DFT results

- C dangling bond with three Si neighbors and an added H atom near the polar 4H-SiC/SiO$_2$ interface in model 3, at a depth of 0.9 Å in 4H-SiC, measured from interface 2 between its C face (000$\bar{1}$) and SiO$_2$: DFT-r2SCAN (remark: one site in one model; a lower structure may be missing; the same calculation in HSE06 missed its lab check) binding energy (positive if bound) relative to interstitial H 5.0 Å into the 4H-SiC (Fermi level at the VBM of 4H-SiC) 2.87 eV, binding energy (positive if bound) relative to interstitial H 5.0 Å into the 4H-SiC (Fermi level at mid-gap of 4H-SiC) 4.17 eV, binding energy (positive if bound) relative to interstitial H 5.0 Å into the 4H-SiC (Fermi level at the CBM of 4H-SiC) 1.96 eV